Calculated properties

Formula & Symmetry & System & Method & Remark & Result \\
\hline
amorphous InZnO_x (In/Zn = 1/3) & - & O atom (bonded to 2 In and 2 Zn; 3.17 Å from the defect) at interstitial H (charge -1; as a hydroxyl; nearest metals Zn at 2.6 Å, In at 2.7 Å, In at 2.8 Å, Zn at 2.9 Å and Zn at 2.9 Å) & r2SCAN & not checked against measurements; a learned potential made the glass; it may ionize in a larger cell; metals trap two of the electrons, and in HSE06 such forms are almost never as stable as charge +1; without the cell's charged background, about 0.2 eV higher per unit of positive charge; with the core hole its sign may differ & ΔE$_{B}$(O 1s, initial state) with respect to the pristine-film O average 0.47 eV; ΔE$_{B}$(O 1s, initial state) with respect to the same site in the defect-free cell -0.01 eV \\
amorphous SiO$_{2}$ surface bearing 4.1 OH groups per nm² & - & reaction [C2H2N3]* + HfCl4 → Cl* + [C2H2N3]HfCl3 at a full inhibitor layer of 1,2,4-triazole (bound by triazole + OH* → C2H2N3* + H2O; 3.4 per nm²), less one molecule per cell,, at a gas pressure of 10 Pa, in a 1.45 nm² simulation cell & transition-state theory on ωB97M-V//r2SCAN+rVV10 & not checked against measurements; one patch of a glass that a learned potential made; the slab has a lower form; with estimated vibrations & log10[k(250 °C)/s⁻¹] for the adsorbed precursor state reacting -3.1 \\
InGaZnO4 & P2/m & F on O's site next to Li on Zn's site, Ga and Zn ordered in rows, charge +2, spin 1, on the O site with 3 In and 1 Zn at a mean 2.12 Å, about C1 symmetry, nucleus: Ga with 5 O at 1.85 to 2.09 Å, 1.97 Å from the atom with the most spin, mean of 2 alike & DD-PBE0 on HSE06 geometries & - & ⁶⁹Ga quadrupolar coupling constant C$_{Q}$ 22.4 MHz; spin-up minus spin-down electron count in the atom's Voronoi cell -0.010 electrons \\
monoclinic HfO$_{2}$(-111) hydroxylated to 2.3 OH/nm² at terminal sites and 2.3 OH/nm² at bridging sites & - & reaction SiMe3(NMe2) → SiMe3* + NMe2* (with further changes of bonds; SiMe3(NMe2) = (dimethylamino)trimethylsilane), 1.31 nm² supercell & rev-vdW-DF2//r2SCAN+rVV10 & not checked against measurements; other bonds change too & adsorbed-product state energy with respect to the isolated reactants -2.23 eV \\
a-Si$_{3}$N$_{4}$ slab terminated by NH$_{2}$ (4.3 nm⁻²) and NH (4.3 nm⁻²) & - & reaction [C2H3O2]* + Hf(NO3)4 → NO3* + [C2H3O2]Hf(NO3)3 at a full inhibitor layer of acetic acid (bound by AcOH + NH2* → C2H3O2* + NH3; 4.3 per nm²), 1.16 nm² supercell & optB88-vdW//r2SCAN+rVV10 & not checked against measurements; its edge-sharing tetrahedra may be unusually reactive; one patch of a glass that a learned potential made; the slab has a lower form & overall reaction energy, separated reactants to separated products 0.95 eV \\
Si & - & As interstitial, global-minimum configuration found for each charge state & DD-r2SCAN & - & transition level ε(1-/0) measured from the VBM 0.73 eV; dε(0/-1)/dP, referenced to the VBM -9 meV/GPa; pressure derivative of the (0/-1) level depth below the conduction-band minimum -8 meV/GPa \\
bare (110) face of tungsten & - & H2 adsorbed on a full inhibitor layer of acetylacetone (enol) (bound by Hacac → C5H7O2* + ½ H2; 2.7 per nm²), 1.48 nm² supercell & r2SCAN+rVV10 & this method missed its lab check on layers' densities and losses & molecular E$_{ads}$, negative for exothermic adsorption -0.05 eV \\
solution-phase Si-Si bond oxidation of Si(SiH$_{3}$)$_{2}$(OH)-SiH$_{3}$ (Si cluster model, oxidizer: H$_{2}$O$_{2}$, solvent: water) & - & 1 further explicit water, etchant at 1 mol/L, multistep oxidation & ωB97M-V/SMD//B3LYP-D4 & this method missed its lab check & G(reactant complex) − G(separated reactants) at 25 °C 27.9 kJ mol⁻¹; ΔG‡(TS1) relative to separated reactants (Si–O formation + 2 H transfers, 25 °C) 117.0 kJ mol⁻¹; G$_{rel}$ of the intermediate (adduct, 25 °C, separated reactants as reference) 100.7 kJ mol⁻¹; Gibbs energy at 25 °C of the 2nd TS (forming bond Si–O, breaking bonds Si–Si and O–O, 2 hydrogen transfers) minus that of the separated reactants 123.0 kJ mol⁻¹; Gibbs free energy change from the separated reactants to the product complex at 25 °C -499.8 kJ mol⁻¹ \\
the reaction Mo((CH3)3CN)(N(CH3)2)2* → Mo((CH3)3CN)(N(CH3)2)* + N(CH3)2* on Mo(111) & - & - & harmonic transition-state theory on RPBE//rev-vdW-DF2 & - & log10 of the forward rate constant in s⁻¹ at 200 °C 7.6; log10 of the forward rate constant in s⁻¹ at 300 °C 8.5; log10 of the forward rate constant in s⁻¹ at 400 °C 9.1; log10(k$_{rev}$/s⁻¹) at 300 °C, per site at unit coverages 4.3 \\
second transition state for cleavage of the Si-N bond in the silicon nitride cluster model Si(NHSiH$_{3}$)$_{2}$(OH)-NHSiH$_{3}$ by aqueous HF$_{2}$⁻ & - & 3 further explicit waters, etchant at 1 mol/L, associative path; at this point: 2 H transfers & ωB97M-V/SMD//B3LYP-D4 & - & Wiberg bond index of the Si–N bond to the leaving group 0.59; charge of the central Si in Knizia's intrinsic atomic orbital scheme 1.77 e; partial charge on the leaving nitrogen from intrinsic atomic orbital analysis -1.07 e \\
AlN & P6$_{3}$mc, #186 & Ge substituting for Al at the I2 intrinsic stacking fault on (0001), charge state +1 & r2SCAN & - & Q$_{Bader}$(Ge), site nearest the fault plane 2.04 e; nearest-neighbor distance of Ge on the site nearest the fault plane 1.878 Å; Bader charge of Ge far from the fault 2.08 e; shortest interatomic distance to Ge at a site far from the fault 1.874 Å \\
reaction AlCpCl2* → AlCl2* + (Cp)* on Al/Rh-terminated RhAl(110) & - & - & r2SCAN+rVV10//rev-vdW-DF2 & the same calculation in rev-vdW-DF2 missed its lab check & energy barrier for the surface reaction from the adsorbed initial state 0.41 eV; transition-state energy referenced to the vapor-phase reactant -2.58 eV \\